Calculated properties

r2SCAN+rVV10 run on α-cristobalite SiO2(101) with a single-silanol density of 4.9 nm⁻², band of the skeletal bend at CH bonded to two C and Ir (mixed with the antisymmetric Ir-C stretch of CH bonded to two C and Ir; skeletal bend at Ir bonded to four C and O; the 4th highest in wavenumber of 4 such; one mode per cell) at the reacting site after the step O-H* + Ir(MeCp)(chd) → O-Ir(chd)* + MeCpH (chd = 1,3-cyclohexadiene), 1.6 nm² supercell (remark: not checked against measurements; the product may have lower forms) finished: IR band intensity per simulation cell (electric field along the surface normal) = 1.7 km/mol